DFT results

Q: What does PBE0-D3(BJ)//ωB97X-D3(BJ) give for the gas-phase dissociative ionization e⁻ + ScCp2(SiH3) → ScCp2⁺ + SiH3 + 2 e⁻ (remark: not checked against measurements)?
A: The thermochemical threshold energy at 0 K is 7.58 eV.

Task: estimate the RPBE//rev-vdW-DF2 result for the reaction TiCl2* + H* → TiCl* + HCl* on Si/Ti-terminated Ti5Si3(0001) (remark: this method puts whole depositions too far uphill; the program warned about an electronic state).
Answer: reaction energy (each species adsorbed separately) 2.97 eV